Formula & Space group & Case & experiment & Functional & Remark & Result \\
\hline
quartz (SiO$_2$) & #154 & S$_{O}$–Cu$_{i}$ pair & - & HSE06 & S_O–Cu_i(+2) is lower with its parts further apart; shallow levels aren't counted & maximum stable defect charge q 2 e \\
Ta2Ni3S8 & Pbam & (100) surface, ending in S over Ni, S, S, Ta and S, from the bulk band edges & - & r²SCAN & - & IP 5.73 eV \\
SiSeS & #14 & - & SiSeS (phase not stated): density 2.67 g/cm³ (orthorhombic, shock-synthesised, X-ray density) & r²SCAN+rVV10 & - & energy above the hull (EAH) 5 meV/atom; cohesive energy per atom 4.15 eV/atom; ρ 3.08 g/cm3 \\
Hg$_2$GeO$_4$ & #70 & H$_{i}$, μ$_i$ fixed by the host's decomposition phases & - & r²SCAN+rVV10 with HSE06 band edges & - & defect formation energy ΔH$_D$,q (q = +1, E$_F$ = E$_V$) -1.10 eV; defect formation energy ΔH$_D$,q (q = 0, E$_F$ = E$_V$) 1.14 eV \\